crystal, space group, case, method, remark, acceptor level (−/0) above E_v [eV], acceptor level (−/0) below E_c [eV]
rhombohedral Ba2CaC6O6N6, R-3, silicon atom occupying a nitrogen lattice site, DD-RSH-CAM, further charges may be stable, 4.54, 3.28